{"compound": "Si(001)-(2×1):H surface (termination intact outside the sites involved)", "system": "gain peak (mostly the symmetric Si-H stretch of SiH3 bonded to Ge) in the infrared difference spectrum (after less before, reacting groups only, field normal to the surface, 20 cm-1 line width) of the step SiH4(g) → SiH3* + H* (at the two atoms of one dimer (bare Si and bare Ge)), cell area 2.4 nm²", "method": "r2SCAN+rVV10", "remark": "the product may have lower forms", "harmonic wavenumber [cm-1]": 2201}
{"compound": "α-cristobalite SiO2(101) with 4.9 single silanols per nm²", "system": "band of the bend of OH bonded to Si (mixed with the motion of the slab's own bonds; Si-O stretch of OH bonded to Si; 2 modes per cell) at the reacting site before the step O-H* + SiH2I2 → O-SiH2I* + HI, 1.6 nm² cell", "method": "DFT (PBEsol)", "remark": "such values missed their lab check in r2SCAN+rVV10", "harmonic wavenumber (intensity-weighted mean) [cm-1]": 991}